Task: estimate the r2SCAN+rVV10 result for atomic Cl adsorbed on α-cristobalite SiO2(101) with 4.9 OCH3 per nm² (at an adsorbate coverage of 0.61 per square nanometre) (remark: at best metastable, as a reacted form is lower in r2SCAN+rVV10).
Answer: shortest Cl(adsorbate)-H(surface) bond length 1.56 Å and shortest H···O hydrogen-bond distance (adsorbate Cl-H donor) 2.17 Å